Computed values

## bare RuAl(110), surface Ru atom (bonded to 6 Al and 4 Ru, and to C of the adsorbate; 0.1 Å above the adsorbate-free surface's top heavy atom; one of 2 alike) beside intact adsorbed RuCp2, coverage 1.00 per nm²
RPBE ΔSCF on r2SCAN+rVV10 geometries results
remark: its lab check passed, but had no case like this; at best metastable, as a reacted form is lower
core-level Ru 3d5/2 binding-energy shift (relative to the substrate's own line): -0.03 eV

## amorphous InGaZnO4 generated with a cooling rate of 270 K/ps, In atom (neighbours O at 2.03, 2.04, 2.07 and 2.31 Å; nearest metal In at 3.18 Å; 2.18 Å from the defect) at an O vacancy (charge +1; the missing O was bonded to 1 In, 1 Ga and 2 Zn; nearest metals Ga at 1.9 Å, In at 2.2 Å, Zn at 2.4 Å, Zn at 2.6 Å and Ga at 3.4 Å)
r2SCAN results
remark: not checked against measurements; a learned potential made the glass; this method's Ga and In couplings were 30 to 70% too small in two measured radicals; the isotropic part lacks core polarization; this form is never the stable one in HSE06
isotropic ¹¹⁵In hyperfine coupling: 375 MHz
principal ¹¹⁵In hyperfine value (smallest in size): 357 MHz
principal ¹¹⁵In hyperfine value (middle in size): 358 MHz
principal ¹¹⁵In hyperfine value (largest in size): 412 MHz

## Pca2₁ Hf0.5Zr0.5O2 with 18.8% Ga on cation sites, compensated by vacancies on 4.69% of O sites, stress-free, one quasi-random Hf13Zr13Ga6O61 cell
r2SCAN+rVV10 results
mean Bader charge of Ga: 1.99 e
mean Bader charge of Hf: 2.71 e
mean Bader charge of Zr: 2.69 e
mean Bader charge of O: -1.35 e

## amorphous SiO2 with an orthorhombic HfO2(100) overlayer, O atom (bonded to 1 O at 1.42 Å and 2 Hf at 2.03 to 2.16 Å; bonded to the added O; 0.1 Å into the orthorhombic HfO2 from the interface) at interstitial O (charge 0; 1.3 Å into the amorphous SiO2 from the interface) in a stack
HSE06 ΔSCF results
remark: atoms' shifts narrowly missed their lab check; one small model of the interface
core-level O 1s binding-energy shift (relative to the same atom without the defect): 1.55 eV

## Rh-site Al at the [1-10] symmetric tilt Σ3 (111) grain boundary in CsCl-type RhAl, one antisite atom per 0.61 nm²
RPBE results
remark: not checked against measurements; the antisite atom relaxes over 1 Å off that site
segregation energy from a substitutional site in bulk RhAl (negative if bound) (most stable site): -1.70 eV

## hydroxylated monoclinic HfO2(-111) surface (2.3 terminal OH/nm², 2.3 bridging OH/nm²), O atom (bonded to C and Si; one of 2 alike) of intact adsorbed Si(OEt)4, coverage 0.76 per nm²
r2SCAN on r2SCAN+rVV10 geometries results
Bader charge of O (ground state): -1.38 e
Bader charge of O (with the core hole, counting its charge): -0.79 e
adsorbate's gain of Bader electrons with the core hole (which overstates the charge transfer): 0.16
range of the initial-state O 1s shifts over the like atoms (highest less lowest): 0.22 eV

## aqueous [Fe(C6H4N3)(H2O)5]⁺, octahedral, quintet, ligand bound by 1 ring N; ligand, in any protonation state: benzotriazole
B3LYP-D4/C-PCM with no outer waters results
bond length from Fe to the ligand's ring N: 2.137 Å
shortest bond length from Fe to water: 2.127 Å
longest bond length from Fe to water: 2.184 Å

## Ge(OH)3–SnH3 molecule in water, before any attack on the bond shown by the dash
B3LYP-D4/C-PCM results
Ge-Sn distance (bond to the leaving group): 2.630 Å